Relaxed structures from a DFT study of the gas-phase protolysis W(OH)3Cl3 + H2O → W(OH)4Cl2 + HCl

They can include metastable forms and fragments. Learned potentials proposed many of the starting structures.

A free molecule (2 Cl, 4 H, 4 O and 1 W atoms, singlet), relaxed in ωB97X-D3(BJ):
11
pbc="F F F"
W -0.057 -0.03 -0.078
Cl 0.431 1.596 -1.738
Cl -0.925 1.752 1.266
O -1.83 -0.127 -0.598
H -2.547 0.449 -0.305
O 0.684 -1.198 -1.339
H 1.003 -0.852 -2.183
O 1.513 0.436 0.825
H 1.603 1.216 1.385
O -0.293 -1.463 1.097
H 0.419 -1.78 1.668

The reactants' complex (3 Cl, 5 H, 4 O and 1 W atoms, singlet), relaxed in ωB97X-D3(BJ):
13
pbc="F F F"
W -0.746 -0.337 0.509
Cl 1.117 -1.157 -0.809
Cl -2.505 0.418 1.759
Cl -1.096 -2.649 1.016
O -1.87 -0.748 -0.91
H -2.246 -1.618 -1.091
O 0.339 -0.445 2.017
H 0.477 -1.249 2.533
O -0.208 1.281 -0.053
H 0.549 1.661 -0.633
O 1.743 1.813 -1.554
H 2.54 2.177 -1.147
H 1.905 0.852 -1.639
